Calculated properties

Task: estimate the revTPSS result for ordered ZrS$_{0.5}$Se$_{1.5}$ (Cm).
Answer: computed minimum direct band gap 0.500 eV

Q: What does r²SCAN give for SnPb$_2$STe$_2$ (Cm)?
A: The effective mass of electrons is 0.18 m_0.

Task: estimate the PBEsol result for SnGa$_2$CdO$_6$ (P$\bar{3}$m1).
Answer: lattice parameter along the a axis 3.228 Å and lattice constant c 13.54 Å

Task: estimate the PBE result for ordered In$_{0.5}$Al$_{0.5}$N (11$\bar{2}$0) (P3m1) (6.6 Å film).
Answer: valence band maximum below the vacuum level 5.46 eV

Q: What does HSE06+D3(BJ) give for wurtzite copper(I) chloride (11$\bar{2}$0) (7.6 Å film)?
A: The computed minimum direct band gap is 3.119 eV.
Experimentally, bulk CuCl (F-43m) has a band gap of 3.4 eV (0 K).

Task: estimate the r²SCAN result for a neutral germanium monovacancy in orthorhombic palladium monogermanide (32-atom cell).
Answer: mean radial shift ⟨Δr⟩ of the defect's first neighbours (negative if inward) -0.004 Å and max. displacement of host atoms 0.106 Å

Q: What does RPBE give for NiCoHfSi$_2$ (100) (I$\bar{4}$m2) (7.5 Å film)?
A: The WF is 4.32 eV.

Task: estimate the optB86b-vdW result for Hf$_2$P$_3$I$_3$ (Pm).
Answer: average DOS within approximately ±0.4 eV of the Fermi level 0.215 states/eV per atom

Q: What does PBEsol give for Mo$_6$Ti (100) (C2/m) (8.9 Å film)?
A: The computed band gap is 0.00 eV.

Task: estimate the PBE result for N substituting for O (next to 3 Mg and 3 Zn) in Mg3ZnO4 (P21/m) (1 in 16).
Answer: maximum site-projected spin moment 0.388 μ_B

Q: What does LDA give for Sn$_2$SiC (11$\bar{2}$0) (R3m) (3.8 Å film)?
A: The conduction band minimum below the vacuum level is 4.40 eV.

Q: What does PET-MAD-S 1.6 (machine-learned potential) give for SnGeSi$_8$C$_{10}$ (P1)?
A: The Voigt–Reuss–Hill shear modulus is 164.4 GPa, the Young's modulus E in the Hill approximation is 385.6 GPa, the maximum phonon frequency at Γ (simulation cell) is 854.5 cm⁻¹ and the SnSi$_4$C$_5$–GeSi$_4$C$_5$ mixing energy (Cm endmembers as reference) is 5.437 meV atom⁻¹.